NaIn3I8 (C2/m)
functional: r2SCAN+rVV10
⟨V$_{Bader}$⟩(Na): 10.1 Å^3
⟨V$_{Bader}$⟩(In): 25.9 Å^3
⟨V$_{Bader}$⟩(I): 53.1 Å^3

AcCu$_{2}$H$_{6}$K (C2/c, monoclinic)
functional: r2SCAN meta-GGA
⟨V$_{Bader}$⟩(K): 22.1 Å^3
⟨V$_{Bader}$⟩(Ac): 26.0 Å^3
⟨V$_{Bader}$⟩(Cu): 16.2 Å^3
⟨V$_{Bader}$⟩(H): 11.1 Å^3

GeSe (Cmcm, orthorhombic)
functional: r2SCAN+rVV10
⟨V$_{Bader}$⟩(Ge): 18.9 Å^3
⟨V$_{Bader}$⟩(Se): 26.5 Å^3

AlCuPdPt (Pmmm, orthorhombic)
functional: r2SCAN meta-GGA
⟨V$_{Bader}$⟩(Pd): 17.2 Å^3
⟨V$_{Bader}$⟩(Pt): 20.9 Å^3
⟨V$_{Bader}$⟩(Cu): 10.9 Å^3
⟨V$_{Bader}$⟩(Al): 5.7 Å^3

Ba2HgThS5 (Cmc21)
functional: r2SCAN+rVV10
⟨V$_{Bader}$⟩(Ba): 26.3 Å^3
⟨V$_{Bader}$⟩(Hg): 23.9 Å^3
⟨V$_{Bader}$⟩(Th): 20.9 Å^3
⟨V$_{Bader}$⟩(S): 29.6 Å^3

ordered Mg$_{0.5}$Zn$_{1.5}$Hf (P4/mmm, tetragonal)
functional: r2SCAN meta-GGA
⟨V$_{Bader}$⟩(Mg): 6.3 Å^3
⟨V$_{Bader}$⟩(Hf): 16.8 Å^3
⟨V$_{Bader}$⟩(Zn): 21.7 Å^3

CaFeLa$_{2}$Mg (P4/mmm, tetragonal)
functional: r2SCAN meta-GGA
⟨V$_{Bader}$⟩(Ca): 23.2 Å^3
⟨V$_{Bader}$⟩(La): 33.9 Å^3
⟨V$_{Bader}$⟩(Mg): 19.6 Å^3
⟨V$_{Bader}$⟩(Fe): 42.5 Å^3

Nb$_{2}$PdTe$_{6}$ (C2/m, monoclinic)
functional: r2SCAN+rVV10
⟨V$_{Bader}$⟩(Pd): 20.7 Å^3
⟨V$_{Bader}$⟩(Nb): 15.1 Å^3
⟨V$_{Bader}$⟩(Te): 32.5 Å^3

AuBr$_{3}$Rb (C2/m, monoclinic)
functional: r2SCAN+rVV10
⟨V$_{Bader}$⟩(Rb): 30.1 Å^3
⟨V$_{Bader}$⟩(Au): 22.0 Å^3
⟨V$_{Bader}$⟩(Br): 36.3 Å^3

Ac2RuO6 (P21/c)
functional: r2SCAN meta-GGA
⟨V$_{Bader}$⟩(Ac): 21.3 Å^3
⟨V$_{Bader}$⟩(Ru): 9.2 Å^3
⟨V$_{Bader}$⟩(O): 14.8 Å^3

C$_{6}$N$_{9}$Nd (Cmcm, orthorhombic)
functional: r2SCAN meta-GGA
⟨V$_{Bader}$⟩(Nd): 16.5 Å^3
⟨V$_{Bader}$⟩(C): 7.2 Å^3
⟨V$_{Bader}$⟩(N): 18.3 Å^3

CeMg$_{2}$Ni$_{9}$ (R-3m, rhombohedral)
functional: r2SCAN meta-GGA
⟨V$_{Bader}$⟩(Ce): 17.8 Å^3
⟨V$_{Bader}$⟩(Mg): 5.7 Å^3
⟨V$_{Bader}$⟩(Ni): 14.2 Å^3

AgCaGaLa (F-43m, cubic)
functional: r2SCAN meta-GGA
⟨V$_{Bader}$⟩(Ca): 14.9 Å^3
⟨V$_{Bader}$⟩(La): 25.0 Å^3
⟨V$_{Bader}$⟩(Ag): 31.2 Å^3
⟨V$_{Bader}$⟩(Ga): 33.3 Å^3

Pt$_{2}$Te$_{3}$ (R-3m, rhombohedral)
functional: r2SCAN+rVV10
⟨V$_{Bader}$⟩(Pt): 20.4 Å^3
⟨V$_{Bader}$⟩(Te): 26.4 Å^3

BiInPd$_{2}$ (Pbcm, orthorhombic)
functional: r2SCAN meta-GGA
⟨V$_{Bader}$⟩(Pd): 20.2 Å^3
⟨V$_{Bader}$⟩(In): 19.8 Å^3
⟨V$_{Bader}$⟩(Bi): 24.9 Å^3

half-Heusler CoSnZr
functional: r2SCAN meta-GGA
⟨V$_{Bader}$⟩(Zr): 15.5 Å^3
⟨V$_{Bader}$⟩(Co): 17.6 Å^3
⟨V$_{Bader}$⟩(Sn): 25.3 Å^3

Fe$_{3}$Ta (Fm-3m, cubic)
functional: r2SCAN meta-GGA
⟨V$_{Bader}$⟩(Ta): 14.0 Å^3
⟨V$_{Bader}$⟩(Fe): 12.6 Å^3

C$_{3}$H$_{4}$N$_{9}$O$_{3}$Rb (P-1, triclinic)
functional: r2SCAN+rVV10
⟨V$_{Bader}$⟩(Rb): 26.6 Å^3
⟨V$_{Bader}$⟩(C): 6.7 Å^3
⟨V$_{Bader}$⟩(O): 17.7 Å^3
⟨V$_{Bader}$⟩(N): 12.4 Å^3
⟨V$_{Bader}$⟩(H): 3.6 Å^3

AgAl$_{6}$Zn$_{2}$ (C2/c, monoclinic)
functional: r2SCAN meta-GGA
⟨V$_{Bader}$⟩(Ag): 23.6 Å^3
⟨V$_{Bader}$⟩(Zn): 17.4 Å^3
⟨V$_{Bader}$⟩(Al): 14.7 Å^3

MnRhSe$_{4}$Ti (Cm, monoclinic)
functional: r2SCAN meta-GGA
⟨V$_{Bader}$⟩(Mn): 12.0 Å^3
⟨V$_{Bader}$⟩(Rh): 15.7 Å^3
⟨V$_{Bader}$⟩(Ti): 9.8 Å^3
⟨V$_{Bader}$⟩(Se): 25.2 Å^3

pseudowollastonite-type GeO$_{3}$Sr (C2/c, monoclinic)
functional: r2SCAN meta-GGA
⟨V$_{Bader}$⟩(Sr): 17.2 Å^3
⟨V$_{Bader}$⟩(Ge): 8.8 Å^3
⟨V$_{Bader}$⟩(O): 17.6 Å^3

Ag$_{4}$Ba$_{2}$Ga$_{3}$Sn (P-4m2, tetragonal)
functional: r2SCAN meta-GGA
⟨V$_{Bader}$⟩(Ba): 27.0 Å^3
⟨V$_{Bader}$⟩(Ag): 24.4 Å^3
⟨V$_{Bader}$⟩(Ga): 21.3 Å^3
⟨V$_{Bader}$⟩(Sn): 27.2 Å^3

Ge$_{3}$PtSr$_{2}$ (Fmmm, orthorhombic)
functional: r2SCAN meta-GGA
⟨V$_{Bader}$⟩(Sr): 19.5 Å^3
⟨V$_{Bader}$⟩(Pt): 30.4 Å^3
⟨V$_{Bader}$⟩(Ge): 25.9 Å^3

B$_{6}$Cr$_{2}$Sr (Immm, orthorhombic)
functional: r2SCAN meta-GGA
⟨V$_{Bader}$⟩(Sr): 14.9 Å^3
⟨V$_{Bader}$⟩(Cr): 8.9 Å^3
⟨V$_{Bader}$⟩(B): 9.0 Å^3

Ag2MnV2Se6 (C2/m)
functional: r2SCAN meta-GGA
⟨V$_{Bader}$⟩(Ag): 26.9 Å^3
⟨V$_{Bader}$⟩(Mn): 10.6 Å^3
⟨V$_{Bader}$⟩(V): 10.5 Å^3
⟨V$_{Bader}$⟩(Se): 28.4 Å^3

Mg5Rh4In (P4/mmm)
functional: r2SCAN meta-GGA
⟨V$_{Bader}$⟩(Mg): 5.5 Å^3
⟨V$_{Bader}$⟩(Rh): 25.9 Å^3
⟨V$_{Bader}$⟩(In): 30.4 Å^3

ZrPd6Te (P4/mmm)
functional: r2SCAN meta-GGA
⟨V$_{Bader}$⟩(Zr): 12.3 Å^3
⟨V$_{Bader}$⟩(Pd): 16.5 Å^3
⟨V$_{Bader}$⟩(Te): 20.2 Å^3

B$_{15}$CaGd$_{2}$K$_{7}$O$_{30}$ (R32, rhombohedral)
functional: r2SCAN meta-GGA
⟨V$_{Bader}$⟩(K): 20.9 Å^3
⟨V$_{Bader}$⟩(Ca): 12.4 Å^3
⟨V$_{Bader}$⟩(Gd): 15.0 Å^3
⟨V$_{Bader}$⟩(B): 1.6 Å^3
⟨V$_{Bader}$⟩(O): 17.7 Å^3

O$_{7}$Ti$_{2}$V$_{2}$ (C2/m, monoclinic)
functional: r2SCAN+U
⟨V$_{Bader}$⟩(Ti): 7.5 Å^3
⟨V$_{Bader}$⟩(V): 8.7 Å^3
⟨V$_{Bader}$⟩(O): 14.4 Å^3

MoO$_{6}$Rh$_{2}$ (P4$_{2}$/mnm, tetragonal)
functional: r2SCAN meta-GGA
⟨V$_{Bader}$⟩(Rh): 11.4 Å^3
⟨V$_{Bader}$⟩(Mo): 8.8 Å^3
⟨V$_{Bader}$⟩(O): 10.8 Å^3

BrFGdH (R-3m, rhombohedral)
functional: r2SCAN+rVV10
⟨V$_{Bader}$⟩(Gd): 14.8 Å^3
⟨V$_{Bader}$⟩(H): 7.9 Å^3
⟨V$_{Bader}$⟩(Br): 33.5 Å^3
⟨V$_{Bader}$⟩(F): 11.3 Å^3

Sc$_{2}$Y$_{6}$Zn (P4$_{2}$/mnm, tetragonal)
functional: r2SCAN meta-GGA
⟨V$_{Bader}$⟩(Y): 25.7 Å^3
⟨V$_{Bader}$⟩(Sc): 37.0 Å^3
⟨V$_{Bader}$⟩(Zn): 35.1 Å^3